Calculated properties

[MACE-MPA-0+D3(BJ) (machine-learned potential)] Cd12Be3As2Se13 (I-4), well-separated dopants: pair interaction energy E_int (negative values indicate attraction) = 0.072 eV
[vdW-DF2] In2Al5GeSb6 (P1), close pair (remark: doubtful: it includes the strain energy of another functional's geometry): pair interaction energy E_int (negative values indicate attraction) = 0.063 eV
[r2SCAN-L] Pd7SeTe8 (Cm), well-separated dopants (remark: doubtful: it includes the strain energy of another functional's geometry): pair interaction energy E_int (negative values indicate attraction) = 0.053 eV
[LDA] CdZn5Mg2Se8 (I-4m2), well-separated dopants (remark: doubtful: it includes the strain energy of another functional's geometry): pair interaction energy E_int (negative values indicate attraction) = -0.029 eV
[r2SCAN+rVV10] Zn13Al2Cd9O24 (Cm), close dopant pair (remark: doubtful: the reference from which the result counts may be unsound): pair interaction energy E_int (negative values indicate attraction) = 0.860 eV
[AM05] Mn6Co6WGe5 (P-62m), far pair (remark: doubtful: it includes the strain energy of another functional's geometry): pair interaction energy E_int (negative values indicate attraction) = 0.231 eV
[r2SCAN0] In7VSe8 (Pm), pair in the middle configuration (remark: doubtful: it includes the strain energy of another functional's geometry): pair interaction energy E_int (negative values indicate attraction) = 0.044 eV
[r²SCAN] Ga6AuCu5Mn6 (C2/m), close dopant pair (remark: doubtful): pair interaction energy E_int (negative values indicate attraction) = -0.086 eV
[PET-OMat-S (machine-learned potential)] Hf6NiPd5Ga6 (P-6), close pair: pair interaction energy E_int (negative values indicate attraction) = -0.067 eV
[SevenNet-0 (machine-learned potential)] Pt16Ni2Nb9 (Immm), close dopant pair: pair interaction energy E_int (negative values indicate attraction) = 0.080 eV
[HSE] Sn7BeRu4 (Imma), well-separated dopants (remark: doubtful: it includes the strain energy of another functional's geometry): pair interaction energy E_int (negative values indicate attraction) = -0.175 eV
[r2SCAN+D3(BJ)] ZrNa2Ge2SO6 (P-1), pair in the middle configuration: pair interaction energy E_int (negative values indicate attraction) = -0.686 eV